* Zn7Al (Fm-3m): PET-MAD-S 1.6 (machine-learned potential) mean atomic volume 14.5 Å3/atom
* Be2 Li1 Na1 P2 (P-3m1): PBEsol mean atomic volume 15.1 Å3/atom